With r2SCAN+D3(BJ), we obtain for carbon diselenide (CSe2) (space group P42/mnm) (at 2 GPa, initial structure P41212) an enthalpy relative to the P42/mnm structure of -3.70 meV/atom.